Substitutional Ta on the Zr site next to substitutional La on the Zr site in m-zirconia (charge -1, spin 1/2, about C1 symmetry, nucleus: O with 1 Ta at 2.14 Å and 3 Zr at 2.17 to 2.26 Å, 2.14 Å from the atom with the most spin) was studied in r2SCAN on HSE06 geometries (remark: in a test radical the isotropic part was over 25% off the all-electron value), where its a$_{iso}$(¹⁷O) equals -1.94 MHz and its axial component of the ¹⁷O hyperfine tensor, (A∥ − A$_{iso}$)/2 equals -3.23 MHz.
Ti on Hf's site next to interstitial N in monoclinic HfO2 (P21/c) (charge 0, spin 1/2, about C1 symmetry, nucleus: O with 1 Ti at 1.94 Å and 2 Hf at 2.05 to 2.11 Å, 2.94 Å from the atom with the most spin) was studied in PBEsol on HSE06 geometries (remark: this charge is never the stable one), where its a$_{iso}$(¹⁷O) equals -5.33 MHz, its axial component of the ¹⁷O hyperfine tensor, (A∥ − A$_{iso}$)/2 equals -3.91 MHz and its N↑ − N↓ in the atom's Voronoi cell equals 0.023 electrons.
A H interstitial next to substitutional Fe on the Ga site in beta-gallium oxide (charge 0, spin 2, on the Ga site with 6 O at a mean 2.00 Å, about C1 symmetry, nucleus: O with 1 H at 0.99 Å, 2 Ga at 1.90 to 2.07 Å and 1 Fe at 2.30 Å, 2.3 Å from the atom with the most spin) was studied in r2SCAN on HSE06 geometries (remark: in a test radical the isotropic part was over 25% off the all-electron value), where its a$_{iso}$(¹⁷O) equals -11.9 MHz and its axial component of the ¹⁷O hyperfine tensor, (A∥ − A$_{iso}$)/2 equals -1.52 MHz.
Within PBEsol on HSE06 geometries, a Cu interstitial next to substitutional Ga on the Al site in α-alumina (charge +3, spin 1, about C1 symmetry, nucleus: O with 4 Al at 1.91 to 2.12 Å and 1 Cu at 1.92 Å, 1.92 Å from the atom with the most spin, the lower in isotropic coupling's size of 2 such) is found to have an a$_{iso}$(¹⁷O) of -15.0 MHz, an axial component of the ¹⁷O hyperfine tensor, (A∥ − A$_{iso}$)/2 of -14.3 MHz, a ¹⁷O quadrupole coupling constant of -3.31 MHz and a N↑ − N↓ in the atom's Voronoi cell of 0.161 electrons.